Simulation summary

Zn5Pb (R32, #155), on the lattice of Ni5Pb by r²SCAN => density of states within about 0.2 eV of the Fermi level 0.284 states/eV per atom